Computed values

formula	symmetry	case	method	remark	result
orthorhombic TaPt	#51	-	r2SCAN+D3(BJ)-ATM+SOC	doubtful: the average over energy may be far from the value at the Fermi level itself, and can even change the other way	density of states within about 0.2 eV of the Fermi level 0.753 states/eV per atom
tetragonal MoPt2	#139	-	HSE06	-	density of states within about 0.2 eV of the Fermi level 0.313 states/eV per atom; mean Fermi velocity 3.501 10⁵ m/s
tetragonal HfV3P2	#107	+0.75% biaxial strain in the (110) plane	PBEsol	-	density of states within about 0.2 eV of the Fermi level 0.816 states/eV per atom; energy relative to the unstrained cell 2.278 meV/atom; mean in-plane stress, positive in tension 3.451 GPa
tetragonal CaZn3Ga	#107	on the lattice of SrZn3Ga	WC	-	density of states within about 0.2 eV of the Fermi level 0.404 states/eV per atom
Zr2Co2Ag	Immm	+1.5% biaxial strain in the (001) plane	AM05	-	density of states within about 0.2 eV of the Fermi level 0.877 states/eV per atom; spin polarisation near the Fermi level -6.08 %; largest spin moment on one atom 0.391 μB
rhombohedral Y2GeS	#166	-	LDA	-	density of states within about 0.2 eV of the Fermi level 0.300 states/eV per atom; mean Fermi velocity 4.407 10⁵ m/s
YRu2Cu2C	P4/mmm	-	r²SCAN	-	density of states within about 0.2 eV of the Fermi level 0.664 states/eV per atom; Drude plasma energy (mean over directions) 3.713 eV; Drude plasma energy (in the basal plane) 3.674 eV; Drude plasma energy (along c) 3.791 eV; resistivity times mean free path, ρλ (mean over directions) 12.99 10⁻¹⁶ Ω m²; resistivity times mean free path, ρλ (in the basal plane) 12.49 10⁻¹⁶ Ω m²
orthorhombic TiPt4Al	#65	+2% biaxial strain in the (001) plane	optB88-vdW	-	density of states within about 0.2 eV of the Fermi level 0.429 states/eV per atom
hexagonal Mg3Rh2CuIn3	#189	-	MS2	-	density of states within about 0.2 eV of the Fermi level 0.412 states/eV per atom
monoclinic cobalt monosilicide	#14	-	MS1	-	density of states within about 0.2 eV of the Fermi level 0.123 states/eV per atom
cubic Sc3SnO	#221	-	HISS	-	density of states within about 0.2 eV of the Fermi level 0.872 states/eV per atom
NbTi2Mo5	I4/mmm	on the lattice of NbW2Mo5	MS-PBEl	-	density of states within about 0.2 eV of the Fermi level 1.063 states/eV per atom
monoclinic In2SnBi2	#12	-	BLYP	doubtful	density of states within about 0.2 eV of the Fermi level 0.355 states/eV per atom
hexagonal NbRuSi	#187	+3% biaxial strain in the (10-10) plane	r2SCAN+rVV10	-	density of states within about 0.2 eV of the Fermi level 0.553 states/eV per atom; mean Fermi velocity 5.082 10⁵ m/s; energy relative to the unstrained cell 29.99 meV/atom; mean in-plane stress, positive in tension 10.24 GPa
Si3GeSn2	P3m1	-0.75% biaxial strain in the (0001) plane	PBEsol+SOC	-	density of states within about 0.2 eV of the Fermi level 0.025 states/eV per atom
orthorhombic YWO4	#65	on the lattice of ScWO4	PBEsol	-	density of states within about 0.2 eV of the Fermi level 0.258 states/eV per atom
HfZrTi2N4	Pmmm	-	HSE06	-	density of states within about 0.2 eV of the Fermi level 0.325 states/eV per atom
trigonal Pt3Au2Cu	#164	-0.5% uniaxial strain along [1-100]	r2SCAN+SOC	-	density of states within about 0.2 eV of the Fermi level 0.489 states/eV per atom
hexagonal Hf4SiC2As	#187	-	r2SCAN+SOC	-	density of states within about 0.2 eV of the Fermi level 0.335 states/eV per atom
Hf3ZrCN3	I4mm	-	LDA	-	density of states within about 0.2 eV of the Fermi level 0.267 states/eV per atom
tetragonal Pt2AuLi3	#123	at 3 GPa	HSE06	-	density of states within about 0.2 eV of the Fermi level 0.197 states/eV per atom
rhombohedral La2PtAl3	#166	at 2 GPa	r2SCAN-L	-	density of states within about 0.2 eV of the Fermi level 0.523 states/eV per atom
ZrAgGa2	P4/mmm	-	r²SCAN	-	density of states within about 0.2 eV of the Fermi level 0.330 states/eV per atom; mean Fermi velocity 6.802 10⁵ m/s
cubic NbIrTiAl	#216	-	MS2	not the ground state	density of states within about 0.2 eV of the Fermi level 0.618 states/eV per atom; mean Fermi velocity 2.384 10⁵ m/s; spin polarisation near the Fermi level 1.36 %; largest spin moment on one atom 1.583 μB
hexagonal MoRu2Ni	#187	at 4.5 GPa	PBEsol	-	density of states within about 0.2 eV of the Fermi level 1.284 states/eV per atom; mean Fermi velocity 3.152 10⁵ m/s; Drude plasma energy (mean over directions) 6.104 eV; Drude plasma energy (in the basal plane) 6.361 eV; Drude plasma energy (along c) 5.557 eV; resistivity times mean free path, ρλ (mean over directions) 5.590 10⁻¹⁶ Ω m²
cubic Cs2NaZnF6	#225	-	PBEsol	doubtful: the average over energy may be far from the value at the Fermi level itself, and can even change the other way	density of states within about 0.2 eV of the Fermi level 0.954 states/eV per atom
orthorhombic Zr2AgIn	#25	-	r²SCAN	-	density of states within about 0.2 eV of the Fermi level 0.738 states/eV per atom; mean Fermi velocity 3.061 10⁵ m/s; Drude plasma energy (mean over directions) 3.439 eV; resistivity times mean free path, ρλ (mean over directions) 16.37 10⁻¹⁶ Ω m²
monoclinic PdAu4Sn	#12	+0.75% biaxial strain in the (010) plane	r²SCAN	-	density of states within about 0.2 eV of the Fermi level 0.325 states/eV per atom; energy relative to the unstrained cell 0.584 meV/atom; mean in-plane stress, positive in tension 0.687 GPa
orthorhombic HfZr2N2	#71	-	HSE06	-	density of states within about 0.2 eV of the Fermi level 0.317 states/eV per atom
trigonal Nb3TiC2Ge2	#156	-	r2SCAN+SOC	-	density of states within about 0.2 eV of the Fermi level 0.464 states/eV per atom
tetragonal TiPt6Pd	#123	-	r²SCAN	-	density of states within about 0.2 eV of the Fermi level 0.863 states/eV per atom
CaCd3Al	I4mm	at 2 GPa	PBEsol	-	density of states within about 0.2 eV of the Fermi level 0.466 states/eV per atom